Simulation summary

At the r²SCAN level, the (102) surface of YWC2 in Pnma shows an electron work function of 3.27 eV.
According to r²SCAN, InN3Th2 in P3m1 has a calculated E_gap of 1.09 eV.
At the r2SCAN+rVV10 level, the (001) surface of CrAlSb2 in Imm2 shows an E_surf of 0.95 J/m^2.
At the r²SCAN level, BeN2Si in P2_12_12_1 shows a self-trapping energy for holes of 0.43 eV and a self-trapped hole level depth of 1.61 eV.